Simulation summary

Ni7GaAs2Te2 (I4/mmm); r2SCAN meta-GGA; density of states at the Fermi level with spin-orbit coupling: 0.33 per eV per atom
La₂CoSnO₆ (P2₁/c, no. 14); HSE06 hybrid DFT; calculated minimum direct band gap: 4.31 eV; calculated band gap including spin-orbit coupling: 4.30 eV
Pd3InSb2 (Cmcm); r2SCAN meta-GGA; shear modulus of elasticity: 31.7 GPa; Young's modulus of elasticity: 87.0 GPa; negative ratio of transverse to axial strain: 0.37; mass per unit volume: 9.23 g/cm^3; hydrostatic bulk modulus: 115 GPa; Ranganathan–Ostoja-Starzewski anisotropy index: 1.5
Y₂Ag₂SeS₃ (Cm, no. 8); r2SCAN meta-GGA; Ag-site Vzz: 6.40 ×10²¹ V/m²; EFG asymmetry parameter η at the Ag site: 0.08; Se-site Vzz: 7.61 ×10²¹ V/m²; EFG asymmetry parameter η at the Se site: 0.75